Simulation summary

| Compound | Case | Functional | Remark | Result |
|---|---|---|---|---|
| R3m InGaZnO$_4$ with 11.1% of the Ga atoms replaced by Sn (1.4×10²¹ cm⁻³) | crystal with separate Ga and Zn layers, neutral dopants in a periodic supercell, undoped r2SCAN lattice parameters, without SOC | HSE06 on r²SCAN geometries | not checked against measurements | Fermi level above the conduction band edge (undoped host with as many electrons in jellium) 1.374 eV |
| 3C-SiC (space group F-43m) doped with 1.5×10²¹ cm⁻³ Bi occupying 3.12% of the C sites | regularly spaced neutral dopants, constrained to the pristine r2SCAN cell, no SO coupling | TASK on r²SCAN geometries | not checked against measurements | Fermi level above the conduction band edge (undoped host with as many electrons in jellium) 0.691 eV |
| Si$_3$Ge (P-4m2) with 4.17% of the Si atoms replaced by P (1.5×10²¹ cm⁻³) | ordered alloy, periodic array of neutral dopants, site beside 4 Si, at the undoped r2SCAN lattice, site symmetry -42m, no spin-orbit coupling | LAK on r²SCAN geometries | not checked against measurements; another form is close in energy, and other methods may prefer it; the sampled k-points may miss some valleys | Fermi level above the conduction band edge 0.458 eV |
| SiGe:Bi (F-43m, N_Bi = 3.7×10²⁰ cm⁻³, 1.56% of Si sites) | ordered alloy, neutral dopants in a periodic supercell, undoped r2SCAN lattice parameters, without SOC | LAK on r²SCAN geometries | not checked against measurements | Fermi level above the conduction band edge (undoped host with as many electrons in rigid bands) 0.145 eV; density of states at the Fermi level (undoped host with as many electrons in rigid bands) 3.9e+21 per eV per cm³ |
| rhombohedral (R3m) InGaZnO$_4$ in which 6.25% of the Ga is replaced by Hf ([Hf] = 7.7×10²⁰ cm⁻³) | crystal with separate Ga and Zn layers, neutral dopants in a periodic supercell, undoped r2SCAN lattice parameters, without SOC | LAK on r²SCAN geometries | not checked against measurements | Fermi level above the conduction band edge (undoped host with as many electrons in jellium) 0.973 eV |
| 3C-SiC (space group F-43m) doped with 3.0×10²¹ cm⁻³ Sb occupying 6.25% of the C sites | regularly spaced neutral dopants, constrained to the pristine r2SCAN cell, no SO coupling | LAK on r²SCAN geometries | not checked against measurements | Fermi level above the conduction band edge (undoped host with as many electrons in rigid bands) 0.940 eV; density of states at the Fermi level (undoped host with as many electrons in rigid bands) 5.6e+21 per eV per cm³ |
| Si (Fd-3m) with Bi on 1.85% of the Si sites (9.2×10²⁰ cm⁻³) | periodic array of neutral dopants, at the undoped r2SCAN lattice, no spin-orbit coupling | r²SCAN | not checked against measurements | Fermi level above the conduction band edge 0.259 eV |
| Si$_3$Ge (P-4m2) doped with 7.5×10²⁰ cm⁻³ phosphorus (6.25% of the Ge sites) | ordered alloy, neutral dopants in a periodic supercell, undoped r2SCAN lattice parameters, without SOC | LAK on r²SCAN geometries | not checked against measurements | Fermi level above the conduction band edge (undoped host with as many electrons in rigid bands) 0.365 eV; density of states at the Fermi level (undoped host with as many electrons in rigid bands) 4.4e+21 per eV per cm³ |
| 3C-SiC (space group F-43m) doped with 1.5×10²¹ cm⁻³ Te occupying 3.12% of the Si sites | periodic dopant array, charge state q = 0, cell fixed to the undoped r2SCAN lattice, local symmetry -43m, no SOC | r²SCAN | not checked against measurements; another form is close in energy, and other methods may prefer it | Fermi level above the conduction band edge (undoped host with as many electrons in rigid bands) 0.960 eV; density of states at the Fermi level (undoped host with as many electrons in rigid bands) 5.6e+21 per eV per cm³ |
| Sb-doped Si$_3$Ge (P-4m2, 1.5×10²¹ cm⁻³, 12.5% of Ge sites substituted) | ordered alloy, neutral dopants in a periodic supercell, undoped r2SCAN lattice parameters, without SOC | HSE06 on r²SCAN geometries | not checked against measurements | Fermi level above the conduction band edge (undoped host with as many electrons in rigid bands) 0.540 eV; density of states at the Fermi level (undoped host with as many electrons in rigid bands) 6.8e+21 per eV per cm³ |
| 3C-SiC (space group F-43m) doped with 3.0×10²¹ cm⁻³ Bi occupying 6.25% of the C sites | regularly spaced neutral dopants, constrained to the pristine r2SCAN cell, no SO coupling | TASK on r²SCAN geometries | not checked against measurements | Fermi level above the conduction band edge (undoped host with as many electrons in jellium) 1.040 eV |
| GaAs (F-43m) with Se on 1.56% of the As sites (3.4×10²⁰ cm⁻³) | periodic array of neutral dopants, at the undoped r2SCAN lattice, no spin-orbit coupling | r²SCAN | not checked against measurements; the sampled k-points may miss some valleys | Fermi level above the conduction band edge (undoped host with as many electrons in jellium) 0.623 eV |